DFT results

Task: estimate the ωB97M-V//ωB97X-D3(BJ) result for gaseous Pt(MeCp)Me (name: methyl(methylcyclopentadienyl)platinum).
Answer: platinum 5d content of the orbital containing the added electron in the rearranged negative ion 52 %, platinum 6s content of the orbital containing the added electron in the rearranged negative ion 24 %, carbon 2p content of the orbital containing the added electron in the rearranged negative ion 22 % and excess-electron orbital RMS radius, rearranged anion 1.8 Å